Computed values

r2SCAN ΔSCF run on amorphous InGaZnO4, In atom (with a share of the trapped electrons; neighbours O at 2.07, 2.19, 2.37, 2.37 and 2.46 Å; nearest metal Zn at 2.71 Å; 2.0 Å from the defect) at an O vacancy (charge 0; the missing O was bonded to 1 In and 3 Zn; nearest metals Zn at 1.7 Å, Zn at 1.9 Å, In at 2.0 Å, Zn at 2.5 Å and Ga at 3.5 Å) (remark: not checked against measurements; a learned potential made the glass; it may ionize in a larger cell) finished: core-level In 3d binding-energy shift (relative to its element's mean in the defect-free film) = -0.78 eV